Simulation summary

Li8Hf7N12 (C2/m) by LDA → calculated E_gap 1.04 eV
YSe2 (Immm) by HSE06 → calculated E_gap 1.06 eV
Mn8Sb16O33 (P1) by r2SCAN+U → calculated E_gap 0.63 eV
U2Ta4Al7 (R-3m) by r2SCAN → calculated E_gap 0.00 eV